PBE run on InAlGa6P8 in No. 6, [010] axis strained by +1.6%, remaining dimensions unchanged finished: mean NN distance = 2.396 Å, shortest In nearest-neighbour distance = 2.519 Å, longest In bond length in the first coordination shell = 2.549 Å
LDA run on Al2InF9 in No. 123, at a pressure of 6 GPa finished: direction-averaged hole mass mh (harmonic mean) = 2.676 mₑ
PBEsol run on Cd2MgSe3 in P3m1, +1.5% uniaxial strain along [1-100] finished: mean ε_trans = -0.537 %
MACE-MPA-0 (machine-learned potential) run on AlIrCoTi in No. 47 finished: bulk modulus = 214 GPa
LDA run on MoS3, sheet finished: ionisation energy = 6.5 eV
SevenNet-0 (machine-learned potential) run on Al3GaZn2O8 in No. 166 finished: atomic volume = 10 Å³/atom
PBEsol run on Bi4MnTiCa2 in No. 115 (remark: doubtful) finished: ρ = 8.017 g/cm3, mean NN distance = 3.014 Å, lattice parameter along the a axis = 4.411 Å, length of lattice vector c = 10.85 Å, mean Ti-site bond distance (CN = 8) = 2.967 Å
PBE run on CoPd3Se2Te2 in No. 156, under biaxial strain of +1.2% in the (0001) plane finished: lattice strain Δd/d0 of the (0001) planes = -1.364 %